Calculated properties

compound; system; theory; remark; Ge 3d5/2 binding energy (referenced to the vacuum level of the adsorbate-free surface, calibrated to one measured line) [eV]; Ge 3d5/2 core-level shift with respect to the substrate line [eV]; initial-state contribution to the Ge 3d5/2 core-level shift relative to the substrate peak [eV]; Ge 3d5/2 core-level shift from the substrate line (final-state part only) [eV]
bare (100)-oriented germanium surface with asymmetric dimers in a primitive (2×2) pattern; "surface Ge atom (bonded to 3 Ge, and to Ga of the adsorbate; 0.2 Å below the adsorbate-free surface's top heavy atom) beside intact adsorbed GaMe3, adsorbate coverage of 0.78 per nm²"; r2SCAN ΔSCF on r2SCAN+rVV10 geometries; "its lab check passed, but had no case like this; a 3p hole stands in for the 3d one; at best metastable, as a reacted form is lower"; 33.33; -0.47; -0.48; 0.01